Simulation summary

[r2SCAN+rVV10] a shorted capacitor of wurtzite AlN (0001) between O-ended IrO2(101) electrodes, 8 cation planes thick, rutile IrO2 strained to fit the film, single domain, at the interface that the polarization points away from (remark: not checked against measurements; an electrode reconstructed; an interface reacted): areal density of N-N bonds = 2.0 per nm², shortest length of N-N bonds = 1.43 Å, mean length of N-N bonds = 1.43 Å
[r²SCAN] amorphous 5:1:3 indium-gallium-zinc oxide, O atom (bonded to 2 In and 1 Ga; 2.83 Å from the defect) at an O vacancy (charge +2; the missing O was bonded to 1 Ga and 2 Zn; nearest metals Zn at 2.4 Å, Zn at 2.5 Å, Ga at 2.7 Å, In at 2.9 Å and Ga at 3.4 Å) (remark: such values missed their lab check; a learned potential made the glass): ¹⁷O C_Q = 5.44 MHz, quadrupolar asymmetry = 0.47
[PBEsol on HSE06 geometries] monoclinic InGaZnO4 [P2/m], F dopant on an O site complexed with a F interstitial defect, Ga and Zn ordered in rows, charge +2, spin 1, on the O site with 2 Ga and 2 Zn at a mean 1.99 Å, about C1 symmetry (remark: the defect's images may have set the spin's place): integrated spin density summed over all F sites = 0.02 electrons, integrated spin density summed over all Ga sites = -0.01 electrons, integrated spin density summed over all In sites = 0.00 electrons, integrated spin density summed over all O sites = 1.86 electrons, integrated spin density summed over all Zn sites = 0.13 electrons
[RPBE//rev-vdW-DF2] Mo(CH3C(CH2)(CH3)N) adsorbed on Mo/Si-terminated tetragonal MoSi2(110) (remark: the same calculation in rev-vdW-DF2 missed its lab check): reaction energy to form it from solid molybdenum and gaseous CH4, NH3 and H2 = 5.67 eV
[HSE06 on r2SCAN+rVV10 geometries] polar Pca2₁ ZrO2 containing Ca on 3.12% of cation sites together with compensating O-site vacancies on 1.56% of O sites, (111) film at 0% biaxial strain, one quasi-random Zr31CaO63 cell, uniform polarization reversal through the tetragonal structure: calculated energy gap (at the transition state) = 5.35 eV
[r2SCAN on r2SCAN+rVV10 geometries] hydroxylated monoclinic ZrO2(-111), with 4.5 bridging OH per nm², N atom (in C4H12NSi; bonded to 2 C and Si, and to Zr of the surface) of the adsorbed product of the step O-H* + SiH2(NEt2)2 → O-SiH2(NEt2)* + HNEt2, coverage 0.75 per nm² (remark: the product may have lower forms): ground-state Bader charge of N = -1.52 e, N Bader charge (core-hole state, incl. hole charge) = -1.32 e, extra electrons in the adsorbate's Bader volumes with the core hole relative to the ground state (overestimate of charge transfer) = 0.17
[r2SCAN + a Boltzmann size-effect model] tetragonal CaNi2Ge2 [I4/mmm], (111) top surface, current in that plane and perpendicular to [1-10], single crystal with fully diffuse surfaces (remark: not checked against measurements; its bulk resistivity comes from a calculation that missed its lab check): resistivity of a 5 nm wide square wire at 295 K = 35.5 uOhm cm, resistivity of a 10 nm wide square wire at 295 K = 25.5 uOhm cm, resistivity of a 20 nm wide square wire at 295 K = 20.8 uOhm cm
[optB88-vdW//rev-vdW-DF2] orthorhombic Zr2P [Cmmm] (remark: not checked against measurements): formation free energy at 200 °C with harmonic phonons, referenced to solid Zr and black phosphorus = -1.078 eV/atom, formation free energy at 300 °C with harmonic phonons, referenced to solid Zr and black phosphorus = -1.072 eV/atom, formation free energy at 400 °C with harmonic phonons, referenced to solid Zr and black phosphorus = -1.067 eV/atom
[optB88-vdW//r2SCAN+rVV10] pristine Ru(0001), reaction Ru(EtCp)2 → C14H17Ru* + H* (by C-H scission; Ru(EtCp)2 = bis(ethylcyclopentadienyl)ruthenium) at a full inhibitor layer of benzenethiol (bound by PhSH → C6H5* + S* + ½ H2; 1.9 per nm²), 1.57 nm² cell (remark: not checked against measurements; the inhibitors move aside, over an unknown barrier): reaction energy from the separated reactants to the adsorbed products = 0.39 eV
[r2SCAN+rVV10] orthorhombic Sb2Se3 [Pnma], P on Sb's site, on the 4c site with 6 Se neighbours at a mean 2.95 Å: nearest-neighbour P–Se distance, charge state +2 = 2.28 Å, displacement of P from the lattice site in charge state +2 = 0.91 Å, nearest-neighbour P–Se distance, charge state -2 = 2.30 Å, displacement of P from the lattice site in charge state -2 = 1.28 Å
[r2SCAN+rVV10] F-covered monoclinic HfO2(-111), 18.3 F atoms/nm², reaction Hf* + 4 F* + 2 SiBr4(g) → Hf vacancy + HfF2Br2(g) + 2 SiFBr3(g) at a top Hf atom (originally bonded to already come out onto the surface, 6.3 Å from its site, and has 6 F), in a rebuilt form of the surface, 1.31 nm² cell (remark: this method missed its lab check on which materials etch; the surface has many rebuilt forms, and lower ones may exist; the surface is metastable, as it has a lower form): overall ΔE per removed atom = 2.12 eV
[r2SCAN on r2SCAN+rVV10 geometries] hydroxylated α-cristobalite SiO2(101) (single silanols, 4.9 OH/nm²), surface O atom (bonded to H and Si, and to W of the adsorbate; donating an H bond to O; level with the adsorbate-free surface's top heavy atom) beside intact adsorbed WOF4, coverage 0.61 per nm²: ground-state Bader charge of O = -1.48 e, O Bader charge (core-hole state, incl. hole charge) = -0.89 e
[PBE0-D3(BJ)] gas-phase reaction AlH2(CH3CH(CH3)O) → AlH3 + CH3C(CH3)O (remark: the same calculation in ωB97M-V missed its lab check on main-group barriers; the saddle lies below the separated products): activation enthalpy of an individual reaction step at 298 K = 121.3 kJ mol⁻¹, ΔS‡ at 298 K and 1 bar for one step = -4 J/(mol K)
[optB88-vdW//rev-vdW-DF2] surface reaction MoO2(NH2)Br2(ads) + H(ads) → MoO2(NH2)Br(ads) + HBr(ads) on Mo/N-terminated β-Mo2N(001) (remark: the same calculation in rev-vdW-DF2 missed its lab check; a much lower path may exist; only an estimate, as no saddle converged): activation energy E_a (reference: reactants adsorbed separately) = 1.73 eV
[r2SCAN on r2SCAN+rVV10 geometries] organosilicate glass (SiCOH) with one methyl group to three Si (modelled as Si30C10O55H30), one NH3 molecule, at one cell's bottleneck, in a ring of 10 Si and 10 O atoms, centred 0.9 Å from the nearest atom of the undisturbed glass, closest contact H to O 2.10 Å (remark: not checked against measurements; the glass is a bond-switching model; a lower path may be missing): activation energy for permeation, from the gas phase to the top of the easiest path through the glass = 0.54 eV, migration barrier from the lowest-energy site to the highest saddle point on the most favorable path through the glass = 0.79 eV
[TASK on r2SCAN geometries] P42/mnm phase of SnO2 in which molybdenum substitutes for 2.08% of the tin atoms (5.7×10²⁰ dopants per cm³), periodic array of neutral dopants, at the undoped r2SCAN lattice, no spin-orbit coupling (remark: not checked against measurements): mean energy of the lowest minority-spin Mo d level in the conduction band (above the valence band edge) = 4.61 eV, bottom of the lowest minority-spin Mo d level in the conduction band (above the valence band edge) = 4.44 eV, top of the lowest minority-spin Mo d level in the conduction band (above the valence band edge) = 4.70 eV, filling of the lowest minority-spin Mo d level in the conduction band = 0.0 %, share on Mo of the lowest minority-spin Mo d level in the conduction band = 74 %